Computed values

At the r2SCAN+rVV10 level, a Bi$_{2}$Se$_{3}$/WSTe van der Waals heterostructure (remark: unreliable, as it has next to no gap) shows a binding energy between the layers of 16.5 meV/Å², an interface spacing of 3.61 angstrom and an interface dipole Δ of 0.523 eV.